DFT results

With TM, we obtain for Ag2GaSc in #123 a density of electronic states g(E) within roughly 0.2 eV on either side of the Fermi level of 0.435 states/eV per atom and an average Fermi velocity of 5.348 10⁵ m/s.

Calculations on FeB-type SiTi in #62 (biaxially strained by -1% in the (001) plane) with optB86b-vdW yield a density of electronic states g(E) within roughly 0.2 eV on either side of the Fermi level of 0.310 states/eV per atom, a total energy per atom referenced to zero strain of 3.104 meV/atom and a ⟨σ_∥⟩ (tension positive) of -3.356 GPa.

With HISS+SOC, we obtain for Hf4ZnAlO2 in P-6m2 a density of electronic states g(E) within roughly 0.2 eV on either side of the Fermi level of 0.525 states/eV per atom.

With HSE06, we obtain for AlCaSi in #74 a density of electronic states g(E) within roughly 0.2 eV on either side of the Fermi level of 0.316 states/eV per atom.